Computed values

r²SCAN predicts that rhombohedral Ca2CdSO6 (space group R-3) has an average electron effective mass of 0.48 m_0.
r2SCAN+rVV10 predicts that Sc6AlN7 (space group Immm) (remark: doubtful) has an average electron effective mass of 0.27 m_0.
GGA-PBEsol gives tetragonal barium gold aluminum oxide (Ba2AuAlO4) (space group P4/mmm) (remark: doubtful) an average electron effective mass of 1.05 m_0.
MS1 predicts that trigonal BaVAsO6 (space group P312) has an average electron effective mass of 1.02 m_0.
r²SCAN predicts that orthorhombic magnesium tantalum oxide (MgTa2O6) (space group Imm2) has an average electron effective mass of 0.77 m_0.
GGA-PBEsol gives monoclinic Pb2SiS4 (space group P21/m) an average electron effective mass of 0.33 m_0.
TASK gives rhombohedral SrSb2SnO6 (space group R3) an average electron effective mass of 0.92 m_0.
r²SCAN predicts that cubic magnesium titanium oxide (Mg6TiO8) (space group Fm-3m) (remark: doubtful) has an average electron effective mass of 3.06 m_0.
GGA-PBEsol predicts that ScGaAl2N4 (space group P2/m) has an average electron effective mass of 0.30 m_0.
LDA predicts that rhombohedral InAl4As4Sb (space group R3m) has an average electron effective mass of 0.08 m_0.
HSE gives monoclinic Ca4Sn2SeO7 (space group Pm) an average electron effective mass of 0.33 m_0.
PBEsol+D3 gives CsRb2Br3F6 (space group C2/m) an average electron effective mass of 1.16 m_0.